First-principles data

We ran r²SCAN+rVV10 on one W atom on freestanding single-layer h-BN with an isolated B monovacancy (where it lands) (remark: this method missed its lab check) and found that its distance from the sheet's mid-plane is 1.32 Å.
We ran r²SCAN+rVV10 on one Ni atom on suspended single-layer 1H-MoTe2 with two vertically aligned Te vacancies, one per face (at the transition state for passing through) and found that its distance from the sheet's mid-plane is 1.17 Å, its Bader charge of Ni is -0.35 e, its Hirshfeld moment of Ni is 0.47 μB, its net spin moment is 0 μB, its shortest Ni-Mo distance is 2.36 Å and its deformation energy of the sheet is 1.59 eV.
When one Zn atom on free-standing graphene with a 21.8° tilt boundary of pentagons and heptagons (where it lands) is calculated with r²SCAN+rVV10 (remark: this method missed its lab check), the distance from the sheet's mid-plane is 3.24 Å.
We ran r²SCAN+rVV10 on one iron atom on an unsupported 1T-HfS2 monolayer with two sulfur vacancies, one on each side, at the closest possible distance (at the transition state for passing through) and found that its distance from the sheet's mid-plane is 0.75 Å, its Bader charge of Fe is -0.07 e, its shortest Fe-S distance is 2.38 Å, its shortest Fe-Hf distance is 2.47 Å and its deformation energy of the sheet is 1.13 eV.
We ran r²SCAN+rVV10 on lone Au atom on a free-standing 1H-MoS2 sheet, one layer thick, with Re substituting for one Mo (at the transition state for passing through) and found that its distance from the sheet's mid-plane is 0.00 Å, its Bader charge of Au is -0.15 e, its Hirshfeld moment of Au is 0.00 μB, its net spin moment is 0 μB, its shortest Au-S distance is 2.36 Å and its shortest Au-Re distance is 2.47 Å.
We ran r²SCAN+rVV10 on single Ti atom on free-standing pristine h-BN monolayer (where it lands) (remark: this method missed its lab check) and found that its distance from the sheet's mid-plane is 2.05 Å.
We ran r²SCAN+rVV10 on one Sn atom on suspended single-layer 1H-MoS2 with two adjacent S2 double vacancies, each an empty column (at the transition state for passing through) and found that its distance from the sheet's mid-plane is 0.04 Å, its Bader charge of Sn is 0.01 e, its Hirshfeld moment of Sn is 0.00 μB, its net spin moment is 0 μB, its shortest Sn-Mo distance is 2.51 Å and its deformation energy of the sheet is 3.98 eV.
When single zinc adatom on suspended monolayer SnS2 (1T polytype) without defects (at the transition state for passing through) is calculated with r²SCAN+rVV10, the distance from the sheet's mid-plane is 0.02 Å, the Bader charge of Zn is 0.79 e, the Hirshfeld moment of Zn is 0.00 μB, the net spin moment is 0 μB, the shortest Zn-S distance is 2.20 Å and the shortest Zn-Sn distance is 2.61 Å.
When single Ru atom on freestanding pristine monolayer 1H-MoS2 (at the transition state for passing through) is calculated with r²SCAN+rVV10, the distance from the sheet's mid-plane is 0.31 Å, the Bader charge of Ru is 0.26 e, the Hirshfeld moment of Ru is 0.00 μB, the net spin moment is 0 μB, the shortest Ru-S distance is 2.23 Å and the shortest Ru-Mo distance is 2.31 Å.
When lone vanadium adatom on suspended monolayer graphene with a single C vacancy whose 3 bordering atoms are all nitrogen substitutionals (at the transition state for passing through) is calculated with r²SCAN+rVV10, the distance from the sheet's mid-plane is 0.29 Å, the Bader charge of V is 1.50 e, the Hirshfeld moment of V is 1.93 μB, the net spin moment is 2 μB, the shortest V-N distance is 1.75 Å and the shortest V-C distance is 2.35 Å.
We ran r²SCAN+rVV10 on an isolated Se atom on suspended monolayer h-BN with one B monovacancy (at the transition state for passing through) and found that its distance from the sheet's mid-plane is 0.07 Å, its Bader charge of Se is 0.82 e, its magnetic moment in the PAW sphere of Se is 0.07 μB, its shortest distance from the guest Se to the sheet's N is 1.80 Å, its largest displacement of an atom of the sheet is 1.39 Å and its deformation energy of the sheet is 1.46 eV.
We ran r²SCAN+rVV10 on one Al atom on free-standing monolayer 1T-HfSe2 with two Se vacancies, one in each face and as close as they can be (at the transition state for passing through) and found that its distance from the sheet's mid-plane is 0.04 Å, its Bader charge of Al is 0.40 e, its shortest Al-Hf distance is 2.65 Å and its deformation energy of the sheet is 0.50 eV.
When one Ti atom on free-standing monolayer 1T-PtSe2 with two Se vacancies, one in each face and as close as they can be (at the transition state for passing through) is calculated with r²SCAN+rVV10, the distance from the sheet's mid-plane is 1.11 Å, the Bader charge of Ti is 1.55 e, the Hirshfeld moment of Ti is 0.00 μB, the net spin moment is 0 μB, the shortest Ti-Pt distance is 2.32 Å and the shortest Ti-Se distance is 2.96 Å.
When single Ti atom on freestanding pristine monolayer 1H-MoTe2 (at its deepest site) is calculated with r²SCAN+rVV10, the distance from the sheet's mid-plane is 0.00 Å, the Bader charge of Ti is 1.33 e, the Hirshfeld moment of Ti is 0.00 μB, the net spin moment is 0 μB, the shortest Ti-Mo distance is 2.47 Å and the shortest Ti-Te distance is 2.62 Å.
When one Nb atom on free-standing graphene with a four-atom vacancy (one C plus its three nearest neighbours removed) whose 6 rim atoms each carry one H (where it lands) is calculated with r²SCAN+rVV10 (remark: this method missed its lab check), the distance from the sheet's mid-plane is 1.35 Å.
When single Cd atom on free-standing graphene with a C monovacancy (at the transition state for passing through) is calculated with r²SCAN+rVV10, the distance from the sheet's mid-plane is 0.06 Å, the Bader charge of Cd is 0.88 e, the Hirshfeld moment of Cd is 0.24 μB, the net spin moment is 2 μB, the shortest Cd-C distance is 1.92 Å and the deformation energy of the sheet is 3.69 eV.
We ran r²SCAN+rVV10 on single Ag atom on suspended monolayer h-BN with a six-atom nanopore (one ring missing), 6 rim atoms each saturated by one H (where it lands) (remark: this method missed its lab check) and found that its distance from the sheet's mid-plane is 2.11 Å.
When one Ga atom on suspended graphene bearing a triple-vacancy defect (at its deepest site) is calculated with r²SCAN+rVV10, the distance from the sheet's mid-plane is 0.21 Å, the Bader charge of Ga is 1.31 e, the Hirshfeld moment of Ga is 0.04 μB, the net spin moment is 1 μB and the shortest Ga-C distance is 1.87 Å.
When V single atom on free-standing 1L h-BN with a four-atom vacancy cluster (one N plus three neighbours) terminated by 6 H, one per rim atom (where it lands) is calculated with r²SCAN+rVV10 (remark: this method missed its lab check), the distance from the sheet's mid-plane is 2.36 Å.
We ran r²SCAN+rVV10 on single niobium adatom on suspended monolayer PtSe2 (1T polytype) without defects (at the transition state for passing through) and found that its distance from the sheet's mid-plane is 0.00 Å, its Bader charge of Nb is 1.63 e, its Hirshfeld moment of Nb is 0.54 μB, its net spin moment is 1 μB, its shortest Nb-Se distance is 2.46 Å and its shortest Nb-Pt distance is 2.47 Å.
We ran r²SCAN+rVV10 on one palladium atom on an unsupported 1T-ZrS2 monolayer with two sulfur vacancies, one on each side, at the closest possible distance (where it lands) (remark: this method missed its lab check) and found that its distance from the sheet's mid-plane is 1.53 Å.
When one Zr atom on suspended single-layer 1H-MoSe2 with two vertically aligned Se vacancies, one per face (where it lands) is calculated with r²SCAN+rVV10 (remark: this method missed its lab check), the distance from the sheet's mid-plane is 1.96 Å.
When single Sn atom on freestanding pristine monolayer 1H-MoSe2 (where it lands) is calculated with r²SCAN+rVV10 (remark: this method missed its lab check), the distance from the sheet's mid-plane is 4.28 Å.
When one platinum atom on an unsupported 1T-TiS2 monolayer with two sulfur vacancies, one on each side, at the closest possible distance (where it lands) is calculated with r²SCAN+rVV10 (remark: this method missed its lab check), the distance from the sheet's mid-plane is 1.39 Å.
When one Sr atom on a free-standing 1H-TaS2 sheet with an isolated Ta vacancy (where it lands) is calculated with rev-vdW-DF2 (remark: the same calculation in r2SCAN+rVV10 missed its lab check), the distance from the sheet's mid-plane is 3.34 Å.
We ran r²SCAN+rVV10 on single Re atom on freestanding pristine monolayer 1H-MoTe2 (where it lands) (remark: this method missed its lab check) and found that its distance from the sheet's mid-plane is 2.74 Å.
When one Pt atom on suspended graphene bearing a triple-vacancy defect (where it lands) is calculated with r²SCAN+rVV10 (remark: this method missed its lab check), the distance from the sheet's mid-plane is 0.01 Å.
We ran r²SCAN+rVV10 on Ti single atom on free-standing 1L 1H-MoS2 with three S column vacancies about one ring (at the transition state for passing through) and found that its distance from the sheet's mid-plane is 0.43 Å, its Bader charge of Ti is 1.03 e, its Hirshfeld moment of Ti is 0.33 μB, its net spin moment is 2 μB, its shortest Ti-Mo distance is 2.18 Å and its shortest Ti-S distance is 2.57 Å.
When one Cr adatom on unsupported monolayer graphene bearing a divacancy in the 555-777 configuration (where it lands) is calculated with r²SCAN+rVV10 (remark: this method missed its lab check), the distance from the sheet's mid-plane is 1.60 Å.
When Au adatom on freestanding perfect graphene, biaxially stretched by 4% (where it lands) is calculated with r²SCAN+rVV10 (remark: this method missed its lab check), the distance from the sheet's mid-plane is 2.33 Å.
When one In atom on free-standing monolayer 1T-PtSe2 with two Se vacancies, one in each face and as close as they can be (at its deepest site) is calculated with r²SCAN+rVV10, the distance from the sheet's mid-plane is 1.30 Å, the Bader charge of In is 0.83 e, the Hirshfeld moment of In is 0.10 μB, the net spin moment is 1 μB and the shortest In-Pt distance is 2.56 Å.
We ran r²SCAN+rVV10 on one Mo atom on free-standing monolayer h-BN with a four-atom hole (one N and its three neighbours) whose 6 rim atoms each carry one H (at the transition state for passing through) and found that its distance from the sheet's mid-plane is 0.40 Å, its Bader charge of Mo is 0.39 e, its Hirshfeld moment of Mo is 1.86 μB, its net spin moment is 2 μB, its shortest Mo-B distance is 2.13 Å and its shortest Mo-N distance is 2.16 Å.